Computed values

Within r2SCAN+rVV10, Cu2InAlSe3S (P1) is found to have a bulk modulus B0 of 73 GPa. Within r²SCAN, V8N (C2/m, no. 12) is found to have a bulk modulus B0 of 210 GPa. Within r²SCAN, La4Mg3In (Im-3m) is found to have a bulk modulus B0 of 38 GPa. Within r²SCAN, Mg2GeSiN4 (Pmn21) is found to have a bulk modulus B0 of 174 GPa. CuTi2Si4 (Cmcm, no. 63) was studied in PBEsol, where its bulk modulus B0 equals 145 GPa. PtBi8Si7O28 (P1, no. 1) was studied in r²SCAN, where its bulk modulus B0 equals 50 GPa. NaGaSe2O8 (C2/m, no. 12) was studied in r2SCAN+rVV10, where its bulk modulus B0 equals 51 GPa. Bi3Au2Sb (R-3, no. 148) was studied in r2SCAN+rVV10, where its bulk modulus B0 equals 77 GPa. Y4C5 (Pmc2_1, no. 26) was studied in r²SCAN, where its bulk modulus B0 equals 107 GPa. ThCeSi4 (I-4m2, no. 119) was studied in r²SCAN, where its bulk modulus B0 equals 93 GPa. Within r2SCAN+U, FeKO2 (Immm, no. 71) is found to have a bulk modulus B0 of 49 GPa. Within r2SCAN+rVV10, Ca2Ge3O8 (C2/m) is found to have a bulk modulus B0 of 152 GPa. Within r2SCAN+rVV10, HgNa2SiTe4 (C2, no. 5) is found to have a bulk modulus B0 of 20 GPa. Within r²SCAN, ZrTi4TaN8 (Amm2) is found to have a bulk modulus B0 of 274 GPa. Within r2SCAN+rVV10, Ba2GeSb2 (P2_1/c, no. 14) is found to have a bulk modulus B0 of 33 GPa. Within r²SCAN, RuNiLaGe2 (I-4m2, no. 119) is found to have a bulk modulus B0 of 118 GPa. CoMg7Li8Rb8O16 (Cm, no. 8) was studied in r²SCAN, where its bulk modulus B0 equals 59 GPa. Within r²SCAN, Nb6NaSe8 (P-3, no. 147) is found to have a bulk modulus B0 of 84 GPa. Hf2CeN4 (Cmcm, no. 63) was studied in r2SCAN+rVV10, where its bulk modulus B0 equals 222 GPa. Within r²SCAN, ScMn6GaGe5 (P-6m2) is found to have a bulk modulus B0 of 131 GPa. Within r2SCAN+U, Fe4Ti2O9 (P1) is found to have a bulk modulus B0 of 192 GPa. Within r²SCAN, SnInSc (Cmcm, no. 63) is found to have a bulk modulus B0 of 68 GPa. Within r²SCAN, Zn2Ag4La (I4/mmm, no. 139) is found to have a bulk modulus B0 of 86 GPa. Within r2SCAN+rVV10, ZnCu2GeTeSe3 (Cm, no. 8) is found to have a bulk modulus B0 of 67 GPa. Within r2SCAN+rVV10, Cs2SbF5 (Cmcm) is found to have a bulk modulus B0 of 27 GPa. Within r2SCAN+rVV10, tetragonal SnO is found to have a bulk modulus B0 of 46 GPa. Experimentally, it has a bulk modulus of 35 GPa. MgCu8Sr7O16 (C2/m, no. 12) was studied in r2SCAN+U, where its bulk modulus B0 equals 122 GPa. Within r²SCAN, Cu3Sr2O5 (Cmmm, no. 65) is found to have a bulk modulus B0 of 116 GPa. BiO2 (C2/c, no. 15) was studied in r2SCAN+rVV10, where its bulk modulus B0 equals 93 GPa. Zn3Co2Hf3 (P-62m, no. 189) was studied in r²SCAN, where its bulk modulus B0 equals 127 GPa. Pt4Ni3 (I4/mmm, no. 139) was studied in r²SCAN, where its bulk modulus B0 equals 240 GPa. W31Rh (Fm-3m) was studied in r²SCAN, where its bulk modulus B0 equals 319 GPa.